crystal & space group & case & functional & remark & result & experiment \\
\hline
Ga3AlNP3 & R3m, no. 160 & - & PET-MAD-S 1.6 (machine-learned potential) & without LO-TO splitting & ω_max(Γ) 607 cm^-1 & - \\
anti-ThCr2Si2-type Gd2BiO2 & - & under +4.5% shear between [100] and [001] & GGA-PBEsol & - & magnetization M 2.79 μB/atom & - \\
N-Nb2O5 & - & -3.6% (001) biaxial strain, out-of-plane dimension fixed & r2SCAN meta-GGA & doubtful: the cell isn't fully relaxed & me* 0.82 m₀ & unstrained Nb2O5 (phase not stated): electron mass 3 m_e (density-of-states) \\
Sn4Te3SeH4I4 & R3m, no. 160 & - & optB88-vdW & - & calculated minimum vertical band gap 0.321 eV & - \\
C8H21NO4Te & P-1, no. 2 & - & rVV10 & - & formation energy -0.35 eV per atom & - \\
cubic RbCdF3 & Pm-3m & - & MS-B86bl & - & median energy of optical excitations 13.79 eV & - \\
Cu2ZnY2S5 & Cm & - & GGA-PBEsol & - & mean Y-site bond distance (CN = 4) 2.622 Å & - \\
Ti5In & Cmmm, no. 65 & - & GGA-PBEsol & - & near-Fermi-level density of states (DOS, window half-width ≈ 0.2 eV) 1.344 states/eV per atom & - \\
CaTiCl6 & R-3 & - & GGA-PBEsol & - & formation energy -1.88 eV per atom & - \\
ZnHgSSe & P2/m, no. 10 & - & HSE06 hybrid DFT & - & calculated Eg 0.00 eV & - \\
TiPtNi2Al4 & R3m & - & HSE06 hybrid DFT & - & near-Fermi-level density of states (DOS, window half-width ≈ 0.2 eV) 0.454 states/eV per atom & - \\
Mo5CoPd3Pt & Pmm2 & - & optPBE-vdW & - & near-Fermi-level density of states (DOS, window half-width ≈ 0.2 eV) 0.960 states/eV per atom; near-EF spin polarization 3.40 %; largest local magnetic moment (spin contribution) 0.422 Bohr magnetons & - \\
SrGe2I6 & C2/m, no. 12 & ε_biax = -2% in the (001) plane & B3LYP & - & calculated minimum vertical band gap 3.562 eV & - \\
RuF2Cl2 & Cmmm, no. 65 & - & GGA-PBEsol & not the ground state; doubtful: the gap is so narrow that the bands may be inverted & directionally averaged hole effective mass (harmonic mean) 1.616 m₀ & - \\
TiTaIrNi5 & Pmm2 & -0.5% biaxial strain in the (010) plane & DFT-LDA & doubtful: the average over energy may be far from the value at the Fermi level itself, and can even change the other way & near-Fermi-level density of states (DOS, window half-width ≈ 0.2 eV) 0.385 states/eV per atom & - \\
CuHgInTe3 & Cm, no. 8 & - & r2SCAN meta-GGA & - & calculated Eg 0.00 eV & - \\